{"compound": "MoOCl4 adsorbed on hydroxylated α-Al2O3(0001), with 15.3 bridging OH per nm²", "system": "coverage 0.73 per nm², intact", "method": "rev-vdW-DF2//r2SCAN+rVV10", "remark": "not checked against measurements; a bond of the surface opens", "Ead (negative values indicate attraction to the surface) [eV]": -0.83}
{"compound": "PCl3 adsorbate on Si(111) with a complete Si–H termination layer", "system": "associative (non-dissociative) adsorption at 0.87 nm⁻²", "method": "rev-vdW-DF2//r2SCAN+rVV10", "remark": "not checked against measurements", "Ead (negative values indicate attraction to the surface) [eV]": -0.33}